Simulation summary

Crystal	Symmetry	Method	Result
CoPd2	C2/m	r2SCAN	magnetisation 0.77 T; spin polarisation at Fermi level -66 %
Mg₁₇Zn₁₁Si	#8	r2SCAN	formation energy -0.06 eV per atom